formula, symmetry, method, electron work function [eV]
tetragonal Hf2Sb(001) slab, "I4/mmm, no. 139", DFT-r2SCAN, 3.33